First-principles data

With r2SCAN, we obtain for an extra N atom in amorphous W2C (in one cell, at the highest saddle of the easiest endless path, with nearby atoms W 2.04, W 2.05, W 2.07, W 2.32, W 2.37, W 2.56 Å away) (remark: a learned potential made the glass) an imaginary vibrational frequency of N in the fixed host (lowest of three modes) of 251 cm⁻¹, a vibrational frequency of N in the fixed host (middle of three modes) of 594 cm⁻¹ and a vibrational frequency of N in the fixed host (highest of three modes) of 661 cm⁻¹.